DFT results

r2SCAN+rVV10 run on PH3 adsorbed on bare Re(0001), coverage 0.95 per nm², intact (remark: at best metastable, as a reacted form is lower in r2SCAN+rVV10) finished: shortest bond from adsorbate P to surface Re = 2.39 Å, largest change in P-H bond length on adsorption = -0.004 Å